DFT results

hydrogenated a-Si containing 10 atomic percent hydrogen (represented by H<sub>12</sub>Si<sub>108</sub>), reaction Si-Si + H2O → Si-OH + H-Si of one molecule with one Si-Si bond, at one 2.43 Å bond picked for a low transition state and for a low product, with the attacked Si bonded to 4 Si, and the leaving Si to 4 Si at angles of 62°, 91° and 119° to the bond by r2SCAN+rVV10 (remark: not checked against measurements; a learned potential made the glass; some cells of the glass have a lower form) → energy of the molecular precursor state relative to the gas-phase molecule plus the empty glass 0.14 eV
hydrogenated a-SiC containing 42 atom % H (Si<sub>40</sub>C<sub>44</sub>H<sub>60</sub> supercell), reaction Si-H + H2 → Si-H + H2 of one molecule with one Si-H bond, single site chosen for low TS energy, bond length: 1.49 Å, attacked Si coordination: 1 H + 3 C, leaving H coordination: 1 Si by rev-vdW-DF2 on r2SCAN+rVV10 geometries (remark: not checked against measurements; the glass is a bond-switching model) → energy of the molecular precursor state relative to the gas-phase molecule plus the empty glass -0.01 eV
vitreous GeO<sub>2</sub>, reaction Ge-O + HF → Ge-F + H-O of one molecule with one Ge-O bond, attack on Ge bonded to 4 O, cleaving one 1.77 Å bond to O that bridges 2 Ge at 114°, site chosen for low product energy by r2SCAN+rVV10 (remark: not checked against measurements; a learned potential made the glass) → energy of the molecular precursor state relative to the gas-phase molecule plus the empty glass -0.46 eV
hydrogenated amorphous silicon nitride (a-SiN:H, 20 at.% H, Si<sub>44</sub>N<sub>62</sub>H<sub>26</sub> supercell), reaction Si-N + HF → Si-F + H-N of one molecule with one Si-N bond, one scissile bond of 1.86 Å chosen for a low-energy product, 4 N around the attacked Si, 3 Si around the leaving N at 120° and 128° to the scissile bond by r2SCAN on r2SCAN+rVV10 geometries (remark: not checked against measurements; the glass is a bond-switching model) → energy of the molecular precursor state relative to the gas-phase molecule plus the empty glass 0.24 eV
low-k organosilicate glass (SiCOH) with a 1:1 CH3:Si ratio (Si<sub>22</sub>C<sub>22</sub>O<sub>33</sub>H<sub>66</sub> supercell), reaction Si-CH3 + NH3 → Si-NH2 + CH4 of one molecule with one Si-CH3 bond, scission of a representative 1.85 Å bond, with 3 O and 1 C around the attacked silicon and 3 H and 1 Si around the leaving carbon, whose other bonds lie 110°, 111° and 112° from it by r2SCAN on r2SCAN+rVV10 geometries (remark: not checked against measurements; the glass is a bond-switching model) → energy of the molecular precursor state relative to the gas-phase molecule plus the empty glass 0.32 eV
amorphous Si3N4, reaction Si-N + H2 → Si-H + H-N of one molecule with one Si-N bond, at one 1.75 Å bond picked as typical, with the attacked Si bonded to 4 N, and the leaving N to 3 Si at angles of 113° and 123° to the bond by rev-vdW-DF2 on r2SCAN+rVV10 geometries (remark: not checked against measurements; a learned potential made the glass) → energy of the molecular precursor state relative to the gas-phase molecule plus the empty glass 0.99 eV
vitreous TiO<sub>2</sub>, reaction Ti-O + H2O → Ti-OH + H-O of one molecule with one Ti-O bond, attack on Ti bonded to 6 O, cleaving one typical 1.77 Å bond to O that bridges 2 Ti at 155° by r2SCAN+rVV10 (remark: not checked against measurements; a learned potential made the glass; other bonds change too; the search is unsure in glasses with a metal) → energy of the molecular precursor state relative to the gas-phase molecule plus the empty glass 0.14 eV
a-SiCN:H (39 at.% H, Si<sub>36</sub>N<sub>22</sub>C<sub>28</sub>H<sub>54</sub>), reaction Si-H + HBr → Si-Br + H2 of one molecule with one Si-H bond, at a 1.5 Å scissile bond chosen as representative, where the attacked silicon has 1 H, 1 N and 2 C ligands and the leaving hydrogen binds 1 Si by r2SCAN+rVV10 (remark: not checked against measurements; the glass is a bond-switching model) → energy of the molecular precursor state relative to the gas-phase molecule plus the empty glass -0.50 eV
Si<sub>27</sub>C<sub>18</sub>O<sub>45</sub>H<sub>54</sub> model of organosilicate glass (SiCOH) with a methyl-to-silicon ratio of 2:3, reaction Si-CH3 + NH3 → Si-NH2 + CH4 of one molecule with one Si-CH3 bond, at one 1.83 Å Si–C linkage selected for a low-energy saddle point, target Si bonded to 3 O and 1 C, leaving C to 3 H and 1 Si, with Si–C–X angles of 110°, 110° and 112° by rev-vdW-DF2 on r2SCAN+rVV10 geometries (remark: not checked against measurements; the glass is a bond-switching model) → energy of the molecular precursor state relative to the gas-phase molecule plus the empty glass 0.34 eV
hydrogenated amorphous silicon carbonitride (SiCN:H) with 21% H (modelled as Si46N32C26H28), reaction Si-N + H2O → Si-OH + H-N of one molecule with one Si-N bond, at one 1.84 Å bond picked for a low transition state, with the attacked Si bonded to 1 N and 3 C, and the leaving N to 3 Si at angles of 84° and 132° to the bond by PBE0-D3(BJ) on r2SCAN+rVV10 geometries (remark: not checked against measurements; the glass is a bond-switching model; this glass's gap and easiest reactions may be those of defects) → energy of the molecular precursor state relative to the gas-phase molecule plus the empty glass -0.44 eV
vitreous HfSiO<sub>4</sub>, reaction Si-O + H2 → Si-H + H-O of one molecule with one Si-O bond, attack on Si bonded to 4 O, cleaving one typical 1.61 Å bond to O that bridges 2 Si at 136° by rev-vdW-DF2 on r2SCAN+rVV10 geometries (remark: not checked against measurements; a learned potential made the glass; the search is unsure in glasses with a metal) → energy of the molecular precursor state relative to the gas-phase molecule plus the empty glass -0.01 eV
organosilicate glass (SiCOH) with CH2 as a quarter of its bridges (modelled as Si32C16O48H32), reaction Si-O + NH3 → Si-NH2 + H-O of one molecule with one Si-O bond, at one 1.64 Å bond picked as typical, with the attacked Si bonded to 2 O and 2 C, and the leaving O to 2 Si at an angle of 131° to the bond by r2SCAN on r2SCAN+rVV10 geometries (remark: not checked against measurements; the glass is a bond-switching model) → energy of the molecular precursor state relative to the gas-phase molecule plus the empty glass -0.07 eV
SiOCN glass (H atomic fraction 11%, model stoichiometry Si<sub>40</sub>O<sub>40</sub>N<sub>18</sub>C<sub>10</sub>H<sub>14</sub>), reaction Si-C + HF → Si-F + H-C of one molecule with one Si-C bond, at a representative 1.88 Å Si–C bond, attacked Si coordinated by 2 O, 1 N and 1 C, leaving C by 2 H and 2 Si at 106°, 106° and 129° to the bond by r2SCAN on r2SCAN+rVV10 geometries (remark: not checked against measurements; the glass is a bond-switching model) → energy of the molecular precursor state relative to the gas-phase molecule plus the empty glass -0.26 eV
vitreous ZrO<sub>2</sub>, reaction Zr-O + H2 → Zr-H + H-O of one molecule with one Zr-O bond, attack on Zr bonded to 7 O, cleaving one typical 2.12 Å bond to O that links 3 Zr, at 107° and 108° to that bond by r2SCAN+rVV10 (remark: not checked against measurements; a learned potential made the glass; the search is unsure in glasses with a metal) → energy of the molecular precursor state relative to the gas-phase molecule plus the empty glass 1.24 eV
Si<sub>30</sub>C<sub>10</sub>O<sub>55</sub>H<sub>30</sub> model of organosilicate glass (SiCOH) with a methyl-to-silicon ratio of 1:3, reaction Si-O + H2O → Si-OH + H-O of one molecule with one Si-O bond, attack on Si bonded to 4 O, cleaving one typical 1.6 Å bond to O that bridges 2 Si at 164° by rev-vdW-DF2 on r2SCAN+rVV10 geometries (remark: not checked against measurements; the glass is a bond-switching model) → energy of the molecular precursor state relative to the gas-phase molecule plus the empty glass -0.32 eV
Si<sub>52</sub>N<sub>56</sub>H<sub>16</sub> supercell representing Si-rich amorphous SiN:H with 13 at% H, reaction Si-H + HF → Si-F + H2 of one molecule with one Si-H bond, attack at Si bearing 1 H and 3 N, leaving H attached to 1 Si, one 1.47 Å bond chosen as representative by rev-vdW-DF2 on r2SCAN+rVV10 geometries (remark: not checked against measurements; the glass is a bond-switching model) → energy of the molecular precursor state relative to the gas-phase molecule plus the empty glass 0.31 eV
vitreous SiO<sub>2</sub>, reaction Si-O + H2 → Si-H + H-O of one molecule with one Si-O bond, attack on Si bonded to 4 O, cleaving one typical 1.63 Å bond to O that bridges 2 Si at 142° by PBE0-D3(BJ) on r2SCAN+rVV10 geometries (remark: not checked against measurements; a learned potential made the glass) → energy of the molecular precursor state relative to the gas-phase molecule plus the empty glass -0.15 eV
amorphous fluorinated silicon oxide (SiOF) with 7 at.% fluorine (simulation cell Si<sub>36</sub>F<sub>8</sub>O<sub>68</sub>), reaction Si-O + HCl → Si-Cl + H-O of one molecule with one Si-O bond, single typical site: bond length 1.6 Å, Si under attack with 3 O and 1 F neighbors, departing O with 2 Si neighbors and a bond angle of 136° by r2SCAN on r2SCAN+rVV10 geometries (remark: not checked against measurements; the glass is a bond-switching model) → energy of the molecular precursor state relative to the gas-phase molecule plus the empty glass 1.10 eV
SiBCN glass (H atomic fraction 8%, model stoichiometry Si<sub>28</sub>B<sub>24</sub>N<sub>54</sub>C<sub>8</sub>H<sub>10</sub>), reaction B-C + H2O → B-OH + H-C of one molecule with one B-C bond, attack on B (linked to 2 N, 1 C) with C leaving (linked to 2 B, 2 Si, at 99°/111°/118° to the breaking bond), for one representative linkage of 1.55 Å by r2SCAN on r2SCAN+rVV10 geometries (remark: not checked against measurements; the glass is a bond-switching model; this glass's gap and easiest reactions may be those of defects) → energy of the molecular precursor state relative to the gas-phase molecule plus the empty glass -0.43 eV
vitreous TiSi<sub>2</sub>O<sub>6</sub>, reaction Ti-O + H2O → Ti-OH + H-O of one molecule with one Ti-O bond, at a representative 1.79 Å Ti–O bond, with the attacked Ti coordinated by 4 O, and the leaving O by 1 Si and 1 Ti at 165° to that bond by rev-vdW-DF2 on r2SCAN+rVV10 geometries (remark: not checked against measurements; a learned potential made the glass; other bonds change too; the search is unsure in glasses with a metal; counted from a lower form of the glass) → energy of the molecular precursor state relative to the gas-phase molecule plus the empty glass -0.73 eV
vitreous Si<sub>2</sub>N<sub>2</sub>O, reaction Si-N + H2 → Si-H + H-N of one molecule with one Si-N bond, single representative site, d(Si–N) = 1.69 Å, attacked Si coordination: 1 O + 3 N, leaving N coordination: 3 Si, ∠Si–N–Si = 90° and 156° to the breaking bond by r2SCAN+rVV10 (remark: not checked against measurements; a learned potential made the glass) → energy of the molecular precursor state relative to the gas-phase molecule plus the empty glass 0.31 eV
amorphous Al2SiO5, reaction Si-O + HF → Si-F + H-O of one molecule with one Si-O bond, at one 1.7 Å bond picked as typical, with the attacked Si bonded to 4 O, and the leaving O to 2 Si and 1 Al at angles of 92° and 139° to the bond by r2SCAN+rVV10 (remark: not checked against measurements; a learned potential made the glass; other bonds change too; the search is unsure in glasses with a metal; includes a lasting rearrangement of the glass) → energy of the molecular precursor state relative to the gas-phase molecule plus the empty glass -0.37 eV
vitreous La<sub>2</sub>Si<sub>2</sub>O<sub>7</sub>, reaction La-O + H2O → La-OH + H-O of one molecule with one La-O bond, for a single typical 2.43 Å bond, target La 8-fold coordinated by O, leaving O attached to 1 Si and 2 La at 108° and 157° to the bond by r2SCAN on r2SCAN+rVV10 geometries (remark: not checked against measurements; a learned potential made the glass; other bonds change too; the search is unsure in glasses with a metal) → energy of the molecular precursor state relative to the gas-phase molecule plus the empty glass 0.19 eV
borophosphosilicate glass with three B and two P to 14 Si (modelled as Si28B6P4O75), reaction P=O + NH3 → P(NH2)-OH of one molecule with one P=O bond, at one 1.45 Å bond picked as typical, with the attacked P bonded to O at 1.45, O at 1.56, O at 1.56 and O at 1.58 Å, and the double bond's O to 1 P by r2SCAN on r2SCAN+rVV10 geometries (remark: not checked against measurements; the glass is a bond-switching model; other bonds change too) → energy of the molecular precursor state relative to the gas-phase molecule plus the empty glass 0.27 eV